Task: estimate the optB88-vdW//rev-vdW-DF2 result for the reaction Ru(dmbd)(CO)3* → Ru(CO)3* + dmbd* on Ru(0001) precovered with 7.5 H per nm² (1.59 nm² cell, dmbd: 2,3-dimethylbutadiene) (remark: the same calculation in rev-vdW-DF2 missed its lab check on clean surfaces' barriers; DFT didn't follow the whole path).
Answer: energy of the transition state relative to the gas-phase reactant -1.98 eV

Q: What does RPBE//rev-vdW-DF2 give for the elementary step SiF4* + * → SiF3* + F* on Mo(110) (remark: the saddle is mainly another motion than the bond's breaking)?
A: The energy of the transition state relative to the gas-phase reactant is 0.62 eV.